Within r2SCAN, Mo5WAl8 [Amm2] (remark: doubtful: the cell and its end members may not have kept one structure) is found to have a ΔE_mix vs. I4/mmm W3Al4 and I4/mmm Mo3Al4 of -2.619 meV per atom.